| Formula | Space group | System | Functional | Remark | Result | observed |
|---|---|---|---|---|---|---|
| PbNdGe | Cmcm, No. 63 | - | r²SCAN | 4f moments left out | magnetic moment 0.0 μB/atom | - |
| Au2Ir4Sc3Lu2K | P4/mmm, No. 123 | - | PBEsol | - | formation energy -0.8 eV/atom | - |
| PtNiGe2 | Pmn2_1, No. 31 | (101) facet | RPBE | - | adsorption energy of H by RPBE -0.02 eV; adsorption energy of CH3 by RPBE 0.41 eV; adsorption energy of H less that of CH3 by RPBE -0.42 eV | - |
| Zn2Cd3HgTe2Se4 | Pm, No. 6 | - | r²SCAN+rVV10 | - | magnetic moment 0.0 μB/atom | - |
| HfScC2 | R-3m, No. 166 | - | r²SCAN | - | volume 13 Å³/atom | - |
| AlNi2NaO6 | Cc, No. 9 | (101) facet, no spin | r²SCAN+U+rVV10 | may be polar | surface energy 1.3 J/m2 | - |
| Bi8Rh5 | P-1, No. 2 | (100) facet | r²SCAN+rVV10 | - | surface energy 0.7 J/m2 | - |
| Hf4Ge7MoF32 | Pm, No. 6 | - | r²SCAN+rVV10 | - | formation energy -3.0 eV/atom | - |
| ZrTa2O7 | C2/c | - | derived from the study of a defect (r²SCAN, against HSE06's band edges), and from the study of self-trapping (r²SCAN, with the carrier's self-interaction removed) | - | cost of replacing a hole by a proton -1.97 eV | - |
| Ti8P9 | P-3m1, No. 164 | - | r²SCAN | - | volume 16 Å³/atom | - |
| Be2LaGe2 | I4/mmm, No. 139 | (001) facet | r²SCAN | - | adsorption energy of whole CH4 in r2SCAN -0.19 eV | - |
| Ti2GeMoP6O24 | R3, No. 146 | - | r²SCAN+U+rVV10 | - | formation energy -2.5 eV/atom | - |
| VAl2CuN4 | I-42m, No. 121 | - | r²SCAN+rVV10 | - | bulk modulus 205 GPa | - |
| Hf2Rb2O5 | C2/m, No. 12 | - | r²SCAN | - | magnetic moment 0.0 μB/atom | - |
| Ba2HfGeO6 | Fm-3m | - | HSE06 | - | calculated least direct gap 5.97 eV; calculated band gap with spin-orbit coupling 5.91 eV; density 7.93 g/cm³; energy above competing phases 72 meV/atom | - |
| Sr2GeO4 | I4/mmm, No. 139 | - | HSE06 | - | calculated band gap 4.6 eV | - |
| protoenstatite (MgSiO3) | - | - | HSE06 | - | calculated least direct gap 6.63 eV | MgSiO3 (enstatite, Pbca): band gap = 8.8 eV (300 K, normal-incidence specular reflectance) |
| Fe2CaB4 | Immm, No. 71 | - | r²SCAN | - | calculated band gap 0.0 eV | - |
| NbTaO5 | Pnma, No. 62 | (100) facet | r²SCAN | - | surface energy 0.7 J/m2 | - |
| Pt4Br7F9 | P1 | - | HSE06 | - | calculated least direct gap 2.70 eV; calculated band gap with spin-orbit coupling 2.55 eV | - |
| AlBiTe2 | P-3m1, No. 164 | (01-13) facet | r²SCAN+rVV10 | perhaps lowered by a distortion | surface energy 0.2 J/m2 | - |
| Al2RuLi | Fm-3m, No. 225 | (331) facet | r²SCAN | - | surface energy 1.5 J/m2 | - |
| Zn8Be8Ge15RuN32 | P-4, No. 81 | - | B3LYP | - | formation energy -0.3 eV/atom | - |
| Rh5La6 | Pnnm, No. 58 | (101) facet | r²SCAN | - | work function 2.4 eV | - |
| YAs | P6_3/mmc, No. 194 | - | r²SCAN+rVV10 | - | formation energy -1.6 eV/atom | YAs (NaCl structure, Fm-3m): formation enthalpy = -77.4 kcal/mol, or -1.68 eV/atom |
| NiCaBN | P4/nmm, No. 129 | - | r²SCAN | - | magnetic moment 0.0 μB/atom | - |
| Ir5Y2B2 | R-3m, No. 166 | - | r²SCAN | - | magnetic moment 0.0 μB/atom | - |
| Mn2Ho2O7 | Imm2, No. 44 | - | r²SCAN+U | - | density 7.57 g/cm³; energy above competing phases 66 meV/atom | - |
| ZnNa2H2Te | Pnma, No. 62 | - | r²SCAN+rVV10 | - | bulk modulus 25 GPa | - |
| Bi7Mg8 | P-3m1, No. 164 | (0001) facet | r²SCAN+rVV10 | - | surface energy 0.3 J/m2 | - |
| V2O5 | P4/n | - | r²SCAN+U+rVV10 | - | shear modulus 38 GPa; Young's modulus 86 GPa | - |
| Ca3GaAs3 | Pnma | - | G0W0@r²SCAN (with r²SCAN's spin-orbit coupling added) | - | calculated least direct gap by G0W0 with spin-orbit coupling 1.27 eV; calculated excess of the least direct gap over the band gap by G0W0 with spin-orbit coupling 0.00 eV | - |